formula & case & theory & remark & E$_{seg}$^FS (substitutional site in bulk Mo → most stable site on either fracture surface, negative = bound) [eV] \\
\hline
Al solute at the Σ13 (510)/[001] symmetrical tilt grain boundary of bcc Mo & one solute atom per 0.76 nm² & DFT (r2SCAN) & not checked against measurements & -1.30 \\